Formula, System, Theory, Remark, Initial-state O 1s core-level shift (CLS) from the mean O binding energy in the defect-free film [eV], "O 1s binding energy shift in the initial-state approximation, relative to the same atom without the defect [eV]"
amorphous indium gallium zinc oxide with an atomic ratio of In:Ga:Zn = 2:3:1, "O atom (bonded to 2 In and 1 Ga; 3.43 Å from the defect) at interstitial H (charge -1; as a hydroxyl; nearest metals Ga at 2.3 Å, Ga at 2.3 Å, Ga at 2.7 Å, In at 2.8 Å and In at 2.9 Å)", r2SCAN, "not checked against measurements; a learned potential made the glass; metals trap two of the electrons, and in HSE06 such forms are almost never as stable as charge +1; without the cell's charged background, about 0.2 eV higher per unit of positive charge; with the core hole its sign may differ", 0.04, -0.04